DFT results

Q: What does GGA-PBEsol give for LuY2Na3S6 (space group C2/m, No. 12)?
A: The density is 3.902 g/cm³, the mean distance to the nearest neighbour is 2.734 Å, the lattice constant a is 6.768 Å, the lattice constant b is 11.72 Å, the lattice constant c is 6.963 Å and the β of the conventional cell is 108.9 °.